Calculated properties

- non-crystalline In–Ga–Zn oxide with [In]:[Ga]:[Zn] = 2:3:1, Zn atom (with a share of the trapped electrons; neighbours O at 2.01, 2.03 and 2.05 Å; nearest metal In at 2.70 Å; 3.5 Å from the defect) at interstitial H (charge -1; as a hydroxyl; nearest metals Ga at 2.3 Å, Ga at 2.4 Å, Ga at 2.5 Å, In at 2.5 Å and In at 2.8 Å): LAK on r2SCAN geometries (remark: such values missed their lab check; a learned potential made the glass; it may ionize in a larger cell; metals trap two of the electrons, and in HSE06 such forms are almost never as stable as charge +1) quadrupole coupling C_Q of ⁶⁷Zn 13.6 MHz, field-gradient asymmetry η 0.18
- anatase TiO2 with 1 Lu for Ti and 1 F for O in 8 formula units, lowest arrangement found, stress-free, space group Cmm2: DD-PBE0 on r2SCAN+rVV10 geometries (remark: not checked against measurements; 4f levels left out) calculated band gap 3.7 eV